Calculated properties

crystal	symmetry	functional	enthalpy of formation [eV atom⁻¹]
In3Li5O4	C2/m, No. 12	SevenNet-0 (machine-learned potential)	-1.21
Sr2PbSnO6	P4/mmm, No. 123	MACE-MPA-0 (machine-learned potential)	-2.04